Calculated properties

WC gives Mo$_{2}$Zr$_{2}$TiN$_{5}$ in R$\bar{3}$m (remark: doubtful: the k-mesh, or the interpolation on it, may be too coarse) a DOS near E$_{F}$ (about ±0.2 eV) of 0.511 states/eV per atom.